First-principles data

When Pt2Ge [P31m, trigonal] is calculated with PBEsol, the density of states within about 0.4 eV of the Fermi energy is 0.248 states/eV per atom.
We ran LDA on neutral V_Zn (site 2 of 4) in SrCa3Zn8 [Cm, monoclinic] (36-atom cell) and found that its density of states within about 0.4 eV of the Fermi energy is 0.558 states/eV per atom.
When neutral V_Rh (5-fold site) in Sr2Rh3PdGe4 [P-4m2, tetragonal] (30-atom cell) is calculated with r2SCAN, the density of states within about 0.4 eV of the Fermi energy is 0.568 states/eV per atom.
When Cs_Ba in BaPt4Si4 [I4/m, tetragonal] (1 in 4) is calculated with r²SCAN+SOC, the density of states within about 0.4 eV of the Fermi energy is 0.214 states/eV per atom.
We ran HSE03 on neutral Mo_Ta in Zr2Ta2MoC5 [C2/m, monoclinic] (30-atom cell) and found that its density of states within about 0.4 eV of the Fermi energy is 0.227 states/eV per atom.
We ran HSE06 on neutral Vac_Ge in Ti2V2GeSi [P4mm, tetragonal] (24-atom cell) and found that its density of states within about 0.4 eV of the Fermi energy is 0.526 states/eV per atom.
We ran optB86b-vdW on Zr substituting for In (3-fold site) in In3Se4 [R-3m] (1 in 12) and found that its density of states within about 0.4 eV of the Fermi energy is 0.271 states/eV per atom.
When Hf4Zr2TiN7 [R3m, rhombohedral] is calculated with HSE12s, the density of states within about 0.4 eV of the Fermi energy is 0.286 states/eV per atom.
When Ga_B in LaOs2B2 [Fddd, orthorhombic] (1 in 12) is calculated with r2SCAN, the density of states within about 0.4 eV of the Fermi energy is 0.428 states/eV per atom.
When In_Ge in Ti2TaGe [P4/mmm, tetragonal] (1 in 8) is calculated with MS0, the density of states within about 0.4 eV of the Fermi energy is 0.825 states/eV per atom.
When Ag_Ir in IrCoSi [P4/nmm, tetragonal] (1 in 8) is calculated with PBEsol, the density of states within about 0.4 eV of the Fermi energy is 1.026 states/eV per atom.
When RhPd4Zn5 [P4/mmm, tetragonal] is calculated with PBEsol, the density of states within about 0.4 eV of the Fermi energy is 0.280 states/eV per atom.
When ZrIrIn5 [P4/mmm, tetragonal] is calculated with r2SCAN, the density of states within about 0.4 eV of the Fermi energy is 0.404 states/eV per atom.
We ran PBEsol on neutral V_Hf in Hf3Ta2Ga3 [P-31m, trigonal] (48-atom cell) and found that its density of states within about 0.4 eV of the Fermi energy is 0.650 states/eV per atom.
We ran BEEF-vdW on Ru3IrCu2Al6 [P4/mmm, tetragonal] and found that its density of states within about 0.4 eV of the Fermi energy is 0.484 states/eV per atom.
When neutral Al_Ti in Ti2AlC [R-3m, rhombohedral] (28-atom cell) is calculated with HSE06, the density of states within about 0.4 eV of the Fermi energy is 0.281 states/eV per atom.
When neutral N_i in TbFe2Si2 [I4/mmm, tetragonal] (25-atom cell) is calculated with PBEsol (remark: not the ground state), the density of states within about 0.4 eV of the Fermi energy is 1.652 states/eV per atom, the spin polarization around the Fermi energy is -57.50 %, the total magnetization of the cell is 30.75 μ_B and the maximum local spin moment is 5.959 μ_B.
We ran PBEsol on W_Pt in PtIn2 [Fm-3m, cubic] (1 in 8) and found that its density of states within about 0.4 eV of the Fermi energy is 0.454 states/eV per atom.
When a neutral H interstitial in Ag7Al [P-1] (24-atom cell) is calculated with LDA, the density of states within about 0.4 eV of the Fermi energy is 0.257 states/eV per atom.
We ran LDA on vanadium incorporated on the Ti sublattice in MoSi2-type Ti2Pd (25% V) and found that its density of states within about 0.4 eV of the Fermi energy is 1.006 states/eV per atom.
When HfZr3TiN5 [I4mm, tetragonal] is calculated with MN15-L, the density of states within about 0.4 eV of the Fermi energy is 0.339 states/eV per atom.
We ran HSE06 on Ga_Pt (site 2 of 3) in Ca2Pt4ZnSi3 [P-4m2, tetragonal] (1 in 16) and found that its density of states within about 0.4 eV of the Fermi energy is 0.367 states/eV per atom.
When La4AsTe3 [R-3m, rhombohedral] is calculated with HSE06, the density of states within about 0.4 eV of the Fermi energy is 0.444 states/eV per atom.
We ran PBEsol on Se_Br (site 1 of 2) in Sc4BBr3Cl2 [P-1, triclinic] (1 in 9) and found that its density of states within about 0.4 eV of the Fermi energy is 0.384 states/eV per atom.